Simulation summary

Ca₂GeSe₄ in #62
functional: r2SCAN+rVV10
hole effective mass along the b axis: 0.95 m₀
m_h* along a: 1.3 m₀
c-axis hole effective mass: 3.2 m₀

C₁₂H₃₀IKN₆O₆ in #148
functional: r2SCAN+rVV10
valence-band hole effective mass within the ab plane: 6.8 m₀

SrCrAtO₆ in #149
functional: r²SCAN
valence-band hole effective mass within the ab plane: 2.9 m₀
c-axis hole effective mass: 42 m₀

Ca₁₁(CN₂)₂N₆ in #136
functional: r²SCAN
valence-band hole effective mass within the ab plane: 33 m₀
c-axis hole effective mass: 0.74 m₀

C₁₂H₈O₂ in #14
functional: r2SCAN+rVV10
hole effective mass along the b axis: 3.0 m₀
effective mass of holes at 18° to the c-axis: 3.6 m₀
hole effective mass m_h* at 18° from the (100) normal: 23 m₀

ilmenite-type CoTiO₃
functional: r2SCAN+U
valence-band hole effective mass within the ab plane: 9.6 m₀
c-axis hole effective mass: 24 m₀

GaNb4Te6Se2 in Imm2
functional: r2SCAN+rVV10
hole effective mass along the b axis: 1.2 m₀
c-axis hole effective mass: 3.9 m₀
m_h* along a: 4.4 m₀

RbHSeO₄ in #19
functional: r²SCAN
m_h* along a: 45 m₀

CeVO₄F in #12
functional: r²SCAN
hole mass 4° off the ab-plane normal: 2.0 m₀
hole effective mass at 4° from the a axis: 3.5 m₀
hole effective mass along the b axis: 17 m₀

TbHoCl₃ in #12
functional: r2SCAN+rVV10
m_h* along a: 1.7 m₀
hole effective mass along the b axis: 1.7 m₀

Cs₂YbIBrCl₂ in #107
functional: r2SCAN+rVV10
valence-band hole effective mass within the ab plane: 33 m₀

Pb5SnBr12 in C2/m
functional: r2SCAN+rVV10
m_h* (⊥ bc plane): 3.0 m₀
hole effective mass along the b axis: 3.3 m₀
c-axis hole effective mass: 15 m₀